First-principles data

r2SCAN meta-GGA predicts that CsGeTaS5 [P-1, #2] (+2.4% (001) biaxial strain) has a mean atomic volume of 28.3 Å³/atom. DFT-LDA gives L12 Fe3Ge (+1% (001) biaxial strain) a magnetization M of 1.56 μB/atom. As measured, unstrained Fe3Ge (cubic L1_2 (ε1), Pm-3m) has a saturation moment per atom of 1.65 μB (0 K). r2SCAN meta-GGA predicts that TiVO4 [I-4m2] has a mean atomic volume of 11.1 Å³/atom. r2SCAN+rVV10 gives TiAgAl3 [P3m1, #156] a mean atomic volume of 17.9 Å³/atom. r2SCAN meta-GGA predicts that SrAg2Se2 [C2/c] has a heat of formation of -0.98 eV/atom. DFT (PBEsol) gives Al5InP2As4 [P3m1] (-1% uniaxial strain along [1-100]) an average electron effective mass of 0.33 m_0. r2SCAN meta-GGA predicts that TaRh3 [P63/mmc, #194] has a single-crystal elastic constant C33 of 536.0 GPa, a single-crystal elastic constant C44 of 121.2 GPa, a ν_VRH of 0.286, an isotropic aggregate V_P of 5.810 km/s, a transverse sound velocity v_t of the polycrystalline aggregate of 3.182 km/s and an elastic Debye temperature θ_D of 433.9 K. TM predicts that RhCo2Pt2Al5 [P4/mmm, #123] has a mean atomic volume of 12.9 Å³/atom. DFT-LDA gives ZrTiSn2S8 [C2/m] (remark: doubtful: it includes the strain energy of another functional's geometry) a heat of formation of -0.95 eV/atom. TASK gives RuPd3Ge4 [Pm] (+3% biaxial strain in the (001) plane) a DOS near E_F (about ±0.2 eV) of 0.379 states/eV per atom. DFT-LDA gives TiSnPtSe6 [P312] (at 4 GPa) a theoretical band gap of 0.00 eV. DFT-LDA predicts that Hf3Pd [Pm-3n, #223] has a DOS near E_F (about ±0.2 eV) of 1.175 states/eV per atom.